Calculated properties

r2SCAN predicts that the rubidium gallium oxide RbGa₃O₅ (space group Pbcm, #57) has a bulk modulus of 148 GPa.